Calculated properties

- CaAg3In2 [C2/m]: r²SCAN average QTAIM atomic volume of Ca 15.0 Å³, average QTAIM atomic volume of Ag 22.5 Å³, average QTAIM atomic volume of In 24.6 Å³
- RhLa4Se3 [Cmmm, orthorhombic]: r2SCAN+rVV10 La-5d N(EF) per eV per La atom 1.00, La-4f N(EF) per eV per La atom 0.10, Rh-4d N(EF) per eV per Rh atom 0.29, Se-4p N(EF) per eV per Se atom 0.063
- Co12Mn5Y2 [R-3m, rhombohedral]: r²SCAN Y-4d N(EF) per eV per Y atom 0.27, Mn-3d N(EF) per eV per Mn atom 0.23, Co-3d N(EF) per eV per Co atom 0.40
- Na2Al2Se3S [C2]: r2SCAN+rVV10 Al 3p PDOS per atom integrated over occupied states 1.7, Se 4p PDOS per atom integrated over occupied states 4.8, mean energy of the filled selenium 4p states measured from the valence band edge -1.48 eV, S 3p PDOS per atom integrated over occupied states 4.9, mean energy of the filled sulfur 3p states measured from the valence band edge -1.94 eV